Formula & Space group & System & Method & Surface IP [eV] \\
\hline
(20$\bar{1}$)-oriented BiO$_2$ surface & #15 & terminated by a half-occupied layer of Bi, with 2 O beneath, from the bulk band edges & DFT-r2SCAN & 5.5 \\